Q: What does GGA-PBE give for wolframite-type ScTaO$_{4}$?
A: The lattice constant a is 4.840 Å, the lattice constant b is 5.757 Å, the lattice constant c is 5.156 Å, the density is 6.704 g/cm³, the mean distance to the nearest neighbour is 1.969 Å and the β of the conventional cell is 91.38 °.

Q: What does GGA-PBE give for the neutral Ge vacancy (next to 3 Ge and 1 Si) in Ge$_{5}$Si in Cm (30-atom host supercell, Si-rich regime)?
A: The formation energy is 2.71 eV.

Task: estimate the GGA-PBEsol result for TiSiO4 in Cmmm.
Answer: bulk modulus 257 GPa

Q: What does r²SCAN give for a nanosheet of TaWTeS$_{3}$ (remark: doubtful)?
A: The work function is 5.16 eV.

Q: What does DFT-LDA give for a sheet of GeC in P-6m2 (3 layers)?
A: The calculated smallest direct gap is 1.332 eV.

Q: What does GGA-PBE give for ordered Ge$_{0.7}$Si$_{0.3}$ in R3m?
A: The formation energy is 0.02 eV per atom.

Task: estimate the PET-OMat-S (machine-learned potential) result for the (111) face of antifluorite Ir$_{2}$P (d$_{slab}$ = 12.9 Å).
Answer: surface energy 1.92 J/m²

Q: What does MACE-MPA-0 (machine-learned potential) give for PtNiGeSi in Pmc2$_{1}$ (remark: without LO-TO splitting)?
A: The highest zone-center phonon frequency is 357 cm⁻¹.

Q: What does GGA-PBEsol give for the (100) face of NbNiAl$_{2}$ in I$\bar{4}$m2 (d$_{slab}$ = 5.7 Å)?
A: The density of states within about 0.2 eV of the Fermi level is 0.760 states/eV per atom.

Task: estimate the r²SCAN+D3(BJ)-ATM result for a substitutional Sn impurity at the Ga site in Sc$_{2}$GaAlO$_{6}$ in R3 (1 of 4 replaced).
Answer: net spin moment of the cell 1 μB and largest spin moment on one atom 0.156 μB

Q: What does GGA-PBE give for neutral antisite In on the Ga sublattice (site 2 of 4) in InGa$_{4}$P$_{3}$As$_{2}$ in Cm (30-atom supercell)?
A: The mean outward shift of the defect site's first shell of neighbours is 0.130 Å and the largest shift of a host atom is 0.139 Å.

Q: What does GGA-PBEsol give for IrSn$_{2}$ in Fm$\bar{3}$m?
A: The lattice constant a is 6.337 Å.
When IrSn2 (Fm-3m) is measured, a = 6.338 Å (fluorite type).

Task: estimate the r²SCAN+rVV10 result for the (010) face of ordered Mg$_{0.5}$Zn$_{0.5}$O in Pmc2$_{1}$ (d$_{slab}$ = 5.6 Å).
Answer: surface energy 1.50 J/m²

Task: estimate the GGA-PBE result for a slab model of the (100) surface of IrO$_{2}$ (approx. thickness 9 Å, S instead of the outermost O).
Answer: density of states within about 0.2 eV of the Fermi level 0.534 states/eV per atom

Task: estimate the GGA-PBE result for neutral antisite Si on the Ge sublattice (3-fold site) in SnSi$_{5}$C$_{4}$Ge$_{2}$ in P3m1 (48-atom supercell, referenced to the pure elements).
Answer: formation energy -0.31 eV

Q: What does GGA-PBE give for Hf$_{2}$S in P6$_{3}$/mmc?
A: The density of states within about 0.2 eV of the Fermi level is 0.431 states/eV per atom.